Calculated properties

Task: estimate the r2SCAN+rVV10 result for SnP2O6 (P2_1/c, #14).
Answer: tin electric field gradient (Vzz) -19.4 ×10²¹ V/m² and ηQ(Sn) 0.08

Task: estimate the r²SCAN result for Fr2CO3·3H2O (P2/c).
Answer: francium electric field gradient (Vzz) -8.90 ×10²¹ V/m², ηQ(Fr) 0.62, carbon electric field gradient (Vzz) 3.01 ×10²¹ V/m² and ηQ(C) 0.26

Task: estimate the r²SCAN result for SmNiSi3 (Cmmm, #65).
Answer: nickel electric field gradient (Vzz) -2.97 ×10²¹ V/m², ηQ(Ni) 0.23, Ni quadrupolar coupling magnitude 11.6 MHz and frequency of the uppermost Ni NQR line 5.87 MHz

Q: What does r²SCAN give for La3Ir8Sn (R3m, #160)?
A: The tin electric field gradient (Vzz) is -6.34 ×10²¹ V/m² and the ηQ(Sn) is 0.00.